Calculated properties

We ran vdW-DF-cx on Cs5Cl3Br2 (Cmmm) (+2% uniaxial deformation along [010], cell otherwise fixed) and found that its calculated Eg^dir is 4.982 eV.